Calculations on V_O in a-In-Sn-O (In:Sn = 9:1) with HSE06 (relaxed in HSE06) (remark: a learned potential made the glass; not checked against measurements; the RPA puts such levels lower in energy; some of its traps are shallow in r2SCAN, and may ionise in a larger cell; leaves out sites that trap nothing; at some sites another trap is over 1 eV lower) yield a standard deviation over sites of the transition level (+2/0) of 0.49 eV and a standard deviation over sites of the transition level (+2/0, after any downhill hop at each charge) of 0.45 eV.

Calculations on F on N's site at the threading screw (c-type) dislocation in GaN (P63mc) (Burgers vector [0001], line along [0001], lowest core structure found, one defect per 10.4 Å of line) with r2SCAN (remark: this method missed its lab check in Si) yield a binding energy to the dislocation (positive if they attract, Fermi level 1.02 eV above the valence band) of 2.31 eV and a binding energy to the dislocation (positive if they attract, Fermi level 2.25 eV above the valence band) of 4.38 eV.

With HSE06, we obtain for interstitial O near the interface of Al2O3 on 4H-SiC(0001) (0.4 Å into the amorphous Al2O3 from interface 2, the C face, (000-1), of 4H-SiC against Al2O3, bonded to 1 Al + 1 C at charge +1, bonded to 1 Al + 1 C at charge 0) (remark: one site in one model; this method missed its lab check) a transition level above valence band of 4H-SiC (+1/0) of 0.08 eV, a transition level below conduction band of 4H-SiC (+1/0) of 3.05 eV, a transition level above valence band of amorphous Al2O3 (+1/0) of 2.50 eV and a transition level below conduction band of amorphous Al2O3 (+1/0) of 2.94 eV.

Calculations on the second transition state for Si–N bond cleavage in the SiCN cluster model Si(OH)₃-NHSi(CH₃)₃ by HF and H₃O⁺ in aqueous solution (3 further explicit waters, etchant at 1 mol/L, its parts already together, associative path; at this point: Si-N breaks) with ωB97M-V/SMD//B3LYP-D4 yield a Si-N Wiberg bond order (bond to the leaving group) of 0.11, an intrinsic atomic orbital charge on the central Si of 1.98 e and an intrinsic atomic orbital charge on the leaving N of -0.99 e.

With r2SCAN-D4/SMD//B3LYP-D4, we obtain for the conversion of H₃PO₄ and Hf(OH)₃(OHfF₃) to P(O)(OH)₂(OHfF₃) and Hf(OH)₄ in an aqueous medium (undissociated species, c = 1 mol/L, pure H2O as implicit solvent only) (remark: checked against only a few measurements) a Gibbs energy of reaction at 25 °C of 4.7 kJ/mol.

With r2SCAN-D4/SMD//B3LYP-D4, we obtain for Ti–O bond cleavage in Ti(OH)₃-OTi(OH)₃ (a cluster model of TiO₂) by H₃PO₄ in aqueous solution (microsolvated by 4 extra waters, 1 mol/L etchant, metal binds the entering ligand first) (remark: this method missed its lab check; includes the metal's uptake of water; the metal may hold too few waters; forms with a further bridge, which can be much lower, were left out) a Gibbs energy of the reactant complex relative to the separated reactants (25 °C) of -32.8 kJ/mol, a Gibbs energy of the first transition state relative to the separated reactants (Ti-O forms, 25 °C) of -22.1 kJ/mol, a Gibbs energy of the intermediate relative to the separated reactants (with the bond whole and a new group other than water on the metal, 25 °C) of -47.8 kJ/mol, a Gibbs energy of the second transition state relative to the separated reactants (Ti-O breaks, 25 °C) of 2.5 kJ/mol and a Gibbs energy of the product complex relative to the separated reactants (25 °C) of -13.7 kJ/mol.

With binary-encounter-Bethe (BEB) theory on G0W0 levels//ωB97X-D3(BJ), we obtain for gaseous SOCl (name: chlorooxosulfur) (remark: not checked against measurements) an electron energy at the peak of the ionization cross section of 77 eV.

With r2SCAN, we obtain for N incorporated on the O sublattice complexed with Ti incorporated on the Hf sublattice in o-HfO₂ (Pca2₁, #29) (charge +3, at a 3-fold site of O, C1 symmetry, atom: the defect's N, with 2 O, 1 Ti and 1 Hf as neighbours) (remark: the structure may be metastable in r2SCAN) an on-site force constant (stiffest axis, with all other atoms held) of 31.2 eV/Å², an on-site force constant (middle axis, with all other atoms held) of 18.3 eV/Å² and an on-site force constant (softest axis, with all other atoms held) of 16.9 eV/Å².

Calculations on Ti substituting for Si at the tetragonal WSi₂(110)/Ta-terminated WC-type TaN(0001) coincidence interface (solute coverage 1 atom per 0.71 nm², 4:9 coincidence cell, 0.2° rotation, TaN strained 3.1% and 2.3%) with r2SCAN (remark: not checked against measurements; an idealized interface, with no sites tried inside the TaN; the host has moments that may be an artifact; the conductor would break within itself first) yield a free-surface segregation energy from a substitutional site in bulk WSi2 (negative if bound) (solute on the WSi2 fracture surface) of -1.76 eV.

Calculations on a perovskite SrZrO₃/BaZrO₃ (111) superlattice (alternating 1 and 1 cation planes, zero stress) with PBEsol (remark: not checked against measurements) yield an energy relative to 0.5 perovskite SrZrO3 + 0.5 perovskite BaZrO3 of 51.9 meV per formula unit.

With HSE06, we obtain for Y on Al's site next to Zn on Al's site in wurtzite AlN (P63mc) (charge +1, spin 1, about C1 symmetry, nucleus: Zn with 4 N at 1.93 to 2.19 Å, part of the defect, 1.96 Å from the atom with the most spin) (remark: the isotropic part lacks core polarization) an isotropic ⁶⁷Zn hyperfine coupling a of -48.3 MHz and an axial ⁶⁷Zn hyperfine coupling b (A∥ = a + 2b) of 2.52 MHz.

With HSE06 on r2SCAN geometries, we obtain for an H atom (of a hydroxyl; nearest O at 0.973 and 1.82 Å; its O has Zn at 2.04 Å (which has 5 O), Ga at 2.10 Å (5 O), Zn at 2.15 Å (5 O)) at interstitial H (charge -1; as a hydroxyl; nearest metals Zn at 2.5 Å, Ga at 2.5 Å, Zn at 2.6 Å, Ga at 2.7 Å and Zn at 2.8 Å) in a-In–Ga–Zn–O with cation ratio In:Ga:Zn = 1:1:2 (remark: such values missed their lab check, which had only other elements; a learned potential made the glass; metals trap two of the electrons, and in HSE06 such forms are almost never as stable as charge +1; includes a lasting rearrangement of the glass) a quadrupole coupling C_Q of ²H of 0.264 MHz and a field-gradient asymmetry η of 0.02.

With HSE06//r2SCAN+rVV10, we obtain for a rearranged form of bare β-Si3N4(0001), after replacing 1.3 N per nm² by 3 Br each (1.50 nm² cell) (remark: a rebuilt layer, which a real surface needn't reach) a highest occupied level of the slab's upper half (relative to vacuum) of -7.33 eV and a lowest unoccupied level of the slab's upper half (relative to vacuum) of -3.12 eV.

Calculations on the reaction CH3C(CH)OH* → CH3C(CH)O* + H* on Al-terminated NiAl(100) with harmonic transition-state theory on RPBE//rev-vdW-DF2 yield a log10 of the forward rate constant in s⁻¹ (200 °C) of 10.9, a log10 of the forward rate constant in s⁻¹ (300 °C) of 11.2, a log10 of the forward rate constant in s⁻¹ (400 °C) of 11.4 and a log10 of the backward rate constant in s⁻¹ (300 °C, per site at unit coverages) of -3.0.

With G0W0@r2SCAN + r2SCAN relaxation energies, we obtain for Mo incorporated on the Ga sublattice in luzonite-type Ga₃AlAs₄ (alloy with an ordered atomic arrangement) (remark: less sure for a partly filled d or f shell; not converged with the cell's size; not checked against measurements) a transition level above valence band (0/-1) of 1.54 eV.

Calculations on the etch step (*As)2(*AsCl)GaCl → the surface without it + GaCl(g) (GaCl leaving; once the site has reacted with 1 Cl2) on pristine GaAs(110) (1.35 nm² surface cell) with rev-vdW-DF2//r2SCAN+rVV10 (remark: not checked against measurements; a spin crossing wasn't calculated; it's only for a move to another site; the saddle may be that of another motion) yield an overall barrier (largest rise from any state to a later one, desorption included) of 2.11 eV.

Calculations on the vapor-phase conversion of Ti(CH₃)Cl₃ to Ti((CH₃)₃CNH)Cl₃ by protonolysis with (CH₃)₃CNH₂ (byproduct CH₄) with transition-state theory with Eckart tunneling on r2SCAN-D4//ωB97X-D3(BJ) (remark: the same calculation in ωB97M-V missed its lab check on rates) yield a log10 of the rate constant in cm³ molecule⁻¹ s⁻¹ (100 °C, high-pressure limit) of -22.0, a log10 of the rate constant in cm³ molecule⁻¹ s⁻¹ (200 °C, high-pressure limit) of -20.9, a log10 of the rate constant in cm³ molecule⁻¹ s⁻¹ (300 °C, high-pressure limit) of -20.0 and a log10 of the rate constant in cm³ molecule⁻¹ s⁻¹ (400 °C, high-pressure limit) of -19.4.

Calculations on the gas-phase ligand exchange W(CH3)6 + SiH2Cl2 → W(CH3)5Cl + SiH2ClCH3 with ωB97M-V//ωB97X-D3(BJ) yield a Eckart tunneling factor at the highest transition state (100 °C) of 1, a Eckart tunneling factor at the highest transition state (200 °C) of 1, a Eckart tunneling factor at the highest transition state (300 °C) of 1 and a Eckart tunneling factor at the highest transition state (400 °C) of 1.

Calculations on the etch step (*C)3CF + F(g) → (*C)2CF2 + *C• (F• breaking the C-C back bond) on diamond(111) with every top-layer C capped by a single F (0.88 nm² surface cell) with transition-state theory on HSE06-D3(BJ)//r2SCAN+rVV10 with a CCSD(T) cluster correction (remark: this method missed its lab check on barriers; semilocal DFT tends to lower or remove radicals' barriers) yield a log10 of the rate of crossing the barrier in s⁻¹ (from the gas at 1 Torr, per free site, 25 °C) of -102.7, a log10 of the rate of crossing the barrier in s⁻¹ (from the gas at 1 Torr, per free site, 250 °C) of -56.9 and a log10 of the rate of crossing the barrier in s⁻¹ (from the gas at 1 Torr, per free site, 600 °C) of -32.5.

Calculations on the reaction HF(g) → HF(surface, split or whole) on α-quartz SiO2(10-10) with 7.6 vicinal silanols per nm², after adsorbing 4.6 HF per nm² (1.31 nm² cell) with RPBE//r2SCAN+rVV10 (remark: not checked against measurements) yield a mean reaction energy (from zero up to this coverage) of -0.55 eV and a mean reaction energy (from 3.1 per nm² up to this coverage) of -0.67 eV.

Calculations on the etch step *PH2 + *PH → *P + PH3(g) (PH3 forming from PH2 and a neighbouring PH; once the site has reacted with 3 HCl) on clean InP(110) surface (1.47 nm² surface cell) with HSE06-D3(BJ)//r2SCAN+rVV10 (remark: not checked against measurements; other bonds change too; the initial surface may have a lower form; the reference surface relaxed to a lower form) yield a reaction energy (to the separated products, at the best site found) of 1.13 eV.

With HSE06 on r2SCAN geometries, we obtain for BP (F-43m) with Ge on 1.56% of the P sites (6.7×10²⁰ cm⁻³) (periodic array of neutral dopants, at the undoped r2SCAN lattice, no spin-orbit coupling) (remark: not checked against measurements) a Fermi level below the valence band edge (undoped host with as many holes in rigid bands) of 0.228 eV and a density of states at the Fermi level (undoped host with as many holes in rigid bands) of 4.5e+21 per eV per cm³.

With HSE06, we obtain for an O vacancy holding one H in amorphous In-Ta oxide (In:Ta = 5:1) (mean over sites) (remark: a learned potential made the glass; not checked against measurements; the RPA puts such levels lower in energy; single trapped electrons weren't searched, and may be lower in hybrids; at some sites another trap is over 1 eV lower) a transition level below conduction band (+1/-1) of -0.67 eV and a transition level below conduction band (+1/-1, after any downhill hop at each charge) of -0.81 eV.

Calculations on β-Ga2O3 (C2/m) with V on 8.33% of the Ga sites (3.2×10²¹ cm⁻³) (periodic array of neutral dopants, site beside 6 O, at the undoped r2SCAN lattice, no spin-orbit coupling) with LAK on r2SCAN geometries (remark: not checked against measurements; one dopant per cell can't show mixed charge states) yield a number of free carriers per dopant in the host's bands of 0.00.

Calculations on a surface W atom (bonded to 10 W, and to C of the adsorbate; 0.1 Å above the adsorbate-free surface's top heavy atom; one of 2 alike) beside intact adsorbed CoCp(CO)2 on clean W(110) (areal coverage of 0.88 per square nanometer) with r2SCAN on r2SCAN+rVV10 geometries (remark: at best metastable, as a reacted form is lower) yield a Bader charge of W (ground state) of 0.26 e and a Bader charge of W (with the core hole, counting its charge) of -0.32 e.

With r2SCAN ΔSCF on r2SCAN+rVV10 geometries, we obtain for a C atom (bonded to 3 H and Si; one of 3 alike) of intact adsorbed SiMe3Cl on clean Ta(110) (areal coverage of 0.81 per square nanometer) (remark: not checked against measurements; at best metastable, as a reacted form is lower; the hole is probably overscreened in this small cell; a charge-transfer final state, so the main line may lie higher) a core-level C 1s binding-energy shift (relative to C bonded to 3 H and Si in gaseous SiMe3Cl, after adding the adsorbate-free surface's work function) of -0.17 eV and a final-state (screening) part of the C 1s shift (relative to C bonded to 3 H and Si in gaseous SiMe3Cl, after adding the adsorbate-free surface's work function) of -1.91 eV.

Calculations on (CH3)2NNH2 adsorbed on Ir(111) precovered with 2.5 Me-amd per nm² (1.61 nm² cell, Me-amd: N,N'-dimethylacetamidinate) with r2SCAN+rVV10//rev-vdW-DF2 (remark: the same calculation in rev-vdW-DF2 missed its lab check on clean surfaces) yield an adsorption energy (negative if bound) of -1.30 eV.

Calculations on an O atom (neighbours Ga at 1.82 Å (which has 4 O), Ga at 1.88 Å (5 O), In at 2.10 Å (5 O); 3.81 Å from the defect) at an O vacancy holding one H (charge -1; as H on metal; the missing O was bonded to 2 In, 1 Ga and 1 Zn; nearest metals Zn at 1.8 Å, Ga at 2.0 Å, In at 2.2 Å, In at 2.6 Å and In at 3.3 Å) in a-In–Ga–Zn–O with cation ratio In:Ga:Zn = 3:2:1 with LAK on r2SCAN geometries (remark: such values missed their lab check; a learned potential made the glass; it may ionize in a larger cell; metals trap two of the electrons, and in HSE06 such forms are almost never as stable as charge +1; includes a lasting rearrangement of the glass) yield a quadrupole coupling C_Q of ¹⁷O of 5.11 MHz and a field-gradient asymmetry η of 0.28.

With LAK with a full core hole on r2SCAN geometries, we obtain for an O atom (neighbours Ga at 2.01 Å (which has 5 O), In at 2.16 Å (5 O), In at 2.24 Å (4 O), In at 2.34 Å (6 O); 2.62 Å from the defect) at an O vacancy (charge +2; the missing O was bonded to 2 In and 1 Ga; nearest metals In at 2.3 Å, In at 2.4 Å, Ga at 3.3 Å, In at 3.4 Å and In at 3.6 Å) in amorphous In-Ga-O with In:Ga = 1:1 (1 eV broadening, energies calibrated against the measured ZnO peak) (remark: such values missed their lab check; a learned potential made the glass) an onset of the O K-edge absorption (where the cross-section reaches 0.25 Mb) of 531.73 eV, a centroid of the O K-edge absorption (over 528 to 548 eV) of 538.14 eV, a peak energy of the O K-edge absorption (1st of 3 peaks) of 532.9 eV, a peak energy of the O K-edge absorption (2nd of 3 peaks) of 539.2 eV and a peak energy of the O K-edge absorption (3rd of 3 peaks) of 547.2 eV.

With HSE06, we obtain for Ga incorporated on the Al sublattice complexed with interstitial O in corundum (Al₂O₃) (most favourable atomic arrangement for each defect charge) (remark: not checked against measurements) a relaxation volume (charge -2, Fermi level at the valence band top) of 13.9 Å³, a relaxation volume (charge -2, Fermi level at the conduction band bottom) of -2.6 Å³, a slope of the formation energy with tensile biaxial strain in the (001) plane (charge -2, Fermi level at the valence band top) of -590 meV/%, a slope of the formation energy with tensile strain under uniaxial stress along [100] (charge -2, Fermi level at the valence band top, minimum over orientations) of -222 meV/% and a slope of the formation energy with tensile strain under uniaxial stress along [100] (charge -2, Fermi level at the valence band top, maximum over orientations) of -191 meV/%.

With r2SCAN with a full core hole, we obtain for an O atom (neighbours Ga at 1.84 Å (which has 4 O), Zn at 1.87 Å (3 O), Zn at 1.91 Å (4 O); 3.33 Å from the defect) at an O vacancy (charge 0; the missing O was bonded to 2 In and 1 Zn; nearest metals In at 1.9 Å, Zn at 2.3 Å, Zn at 2.6 Å, In at 2.7 Å and Zn at 3.2 Å) in a-In–Ga–Zn–O with cation ratio In:Ga:Zn = 2:1:2 (1 eV broadening, energies calibrated against the measured ZnO peak) (remark: such values missed their lab check; a learned potential made the glass; it may ionize in a larger cell) a peak energy of the O K-edge absorption (5th of 5 peaks) of 543.6 eV.

With r2SCAN on r2SCAN+rVV10 geometries, we obtain for intact adsorbed SiF2 on bare C54-TiSi2(001) (coverage 0.64 per nm²) (remark: the thin slab distorts; the surface is metastable, as it has a lower form; a bond of the surface opens) a work function with the adsorbate of 4.13 eV.